Calculated properties

[DFT (r2SCAN)] orthorhombic MnAu8In2 (space group No. 71): manganese 3d density of states at the Fermi energy per eV per manganese atom = 0.27, gold 5d density of states at the Fermi energy per eV per gold atom = 0.098, indium 5s density of states at the Fermi energy per eV per indium atom = 0.14, indium 5p density of states at the Fermi energy per eV per indium atom = 0.42
[r²SCAN+rVV10] orthorhombic La2CoC (space group No. 71): crystallographic density Dx = 5.96 g/cm^3
[DFT (r2SCAN)] orthorhombic Ti12InSn3 (space group No. 47): ρλ product along the least favorable axis = 25.6 ×10⁻¹⁶ Ω m², spin polarisation of the current = 37 %
[r²SCAN+rVV10] monoclinic La6RuIr2Br3 (space group No. 12): total DOS at the Fermi energy calculated with SOC = 0.36 per eV per atom
[r²SCAN+rVV10] trigonal PdSeS (space group No. 156): σ_abs/V for a small spherical nanoparticle in water at λ = 400–700 nm = 13 μm²/μm³, σ_abs/V for a small spherical nanoparticle in water at λ = 700–1350 nm = 3.9 μm²/μm³
[DFT (r2SCAN)] Ba3Tm2O5Cl2 (space group I4/mmm): shear modulus G = 38.1 GPa, Young's modulus of elasticity = 97.5 GPa, negative ratio of transverse to axial strain = 0.28, crystallographic density Dx = 6.34 g/cm^3, bulk modulus (K) = 70.6 GPa, universal anisotropy index A^U = 0.78
[DFT (r2SCAN)] tetragonal Ni6ZnGa (space group No. 123): logarithmic volume derivative of the magnetic moment = 0.92, bulk modulus (K) = 198 GPa
[r²SCAN+U shifted to the HSE06 gap] Li5MoBr8 (space group Cmmm): absorption threshold for vertical transitions at α = 1 μm⁻¹ = 3.72 eV, theoretical excess of the optical onset over the energy gap = 0.00 eV, absorption threshold for vertical transitions at α = 10 μm⁻¹ = 4.12 eV, direct contribution to the absorption coefficient at 589 nm = 0.00 per μm, ideal solar cell efficiency η (thickness L = 0.5 μm, direct absorption) = 0.4 %
[r²SCAN + SOC] K2MnCrCl6 (space group I4/m): magnetocrystalline anisotropy energy per unit volume = 0.12 MJ/m³, magnetocrystalline anisotropy energy = 0.088 meV per magnetic atom
[DFT (r2SCAN)] ScZr5Zn4 (space group P4/mmm): nearest-neighbour bond length d(Zr–Zn) = 2.87 Å, nearest-neighbour bond length d(Sc–Zr) = 3.21 Å
[DFT (r2SCAN)] PaPt3 (space group P63/mmc): theoretical SOC-corrected band gap = 0.00 eV
[DFT (r2SCAN)] orthorhombic Co5Ni (space group No. 65): mean net atomic charge of Co from Bader analysis = 0.04 e, mean net atomic charge of Ni from Bader analysis = -0.22 e
[r²SCAN+rVV10] tetragonal In2SnGeBr6 (space group No. 99): theoretical direct band gap = 0.71 eV, theoretical SOC-corrected band gap = 0.53 eV
[r²SCAN+U] monoclinic MgCoMn3O8 (space group No. 12): theoretical direct band gap = 1.50 eV
[DFT (r2SCAN)] monoclinic Ca2NiN2 (space group No. 12): bulk modulus K = 82 GPa
[DFT (r2SCAN)] rhombohedral Ca3BiO6 (space group No. 148): theoretical band gap of the insulating spin channel = 2.92 eV
[DFT (r2SCAN)] tetragonal SrAgInSn2 (space group No. 119): volume per atom = 28 Å³ per atom
[DFT (r2SCAN)] MgHfZn17 (space group R3m): ε″ (interband, 0.5 eV) = 98, ε″ (interband, 0.75 eV) = 93, ε″ (interband, 1 eV) = 67, ε″ (interband, 1.25 eV) = 49, ε″ (interband, 1.5 eV) = 39, ε″ (interband, 2 eV) = 37
[DFT (r2SCAN)] monoclinic KAu(N3)4 (space group No. 15): electron band mass = 3.80 mₑ
[hybrid DFT (HSE06)] monoclinic PdSbO4 (space group No. 13): theoretical direct band gap = 1.37 eV
[DFT (r2SCAN)] tetragonal Cu2InAlS4 (space group No. 82): magnitude of the Al quadrupole coupling constant = 0.553 MHz, maximum aluminum nuclear quadrupole resonance (NQR) frequency = 0.166 MHz, EFG tensor eigenvalue Vzz for S = 5.16 ×10²¹ V/m², ηQ(S) = 0.98, magnitude of the S quadrupole coupling constant = 8.66 MHz, maximum sulfur nuclear quadrupole resonance (NQR) frequency = 4.97 MHz
[r²SCAN+rVV10] K3MgIn3Br8 (space group R-3m): basal-plane hole effective mass = 3.0 mₑ, mh* (∥ c) = 0.66 mₑ
[DFT (r2SCAN)] CsAtF2 (space group R-3m): electron band mass = 0.91 mₑ
[hybrid DFT (HSE06)] rhombohedral ThOBr (space group No. 166): theoretical energy gap = 1.4 eV
[DFT (r2SCAN)] rhombohedral InNbF6 (space group No. 166): electron band mass = 9.00 mₑ
[r²SCAN+rVV10] Ta2O5 (space group C2/m): me* along c = 0.29 mₑ, me* along b = 0.39 mₑ, me* along a = 31 mₑ
[r²SCAN+rVV10] monoclinic PbMgSn2Br8 (space group No. 10): hull distance = 64 meV per atom, E_coh = 3.02 eV/atom, crystallographic density Dx = 4.71 g/cm^3, spin-orbit-corrected formation energy per atom = -1.013 eV/atom
[DFT (r2SCAN)] hexagonal Y2ScAl6 (space group No. 191): mean net atomic charge of Y from Bader analysis = 1.39 e, mean net atomic charge of Sc from Bader analysis = 1.40 e, mean net atomic charge of Al from Bader analysis = -0.70 e
[r²SCAN+rVV10] hexagonal NbMoS4 (space group No. 187): magnitude of the Mo quadrupole coupling constant = 4.45 MHz, maximum molybdenum nuclear quadrupole resonance (NQR) frequency = 1.33 MHz
[DFT (r2SCAN)] Pt2Cu9Au (space group P4/mmm): ρλ product along the least favorable axis = 11.6 ×10⁻¹⁶ Ω m²
[r²SCAN + SOC] monoclinic InSbO4 (space group No. 14): hole-band spin splitting = 0.00 meV, valence-band spin-splitting coefficient α = 0.00 eV Å, conduction-band spin splitting Δc = 0.00 meV, spin-splitting parameter α of the conduction band = 0.00 eV Å
[r²SCAN+U] orthorhombic Sr9Cr5O18 (space group No. 36): average Bader volume of Sr = 16.3 Å3, average Bader volume of Cr = 7.6 Å3, average Bader volume of O = 14.1 Å3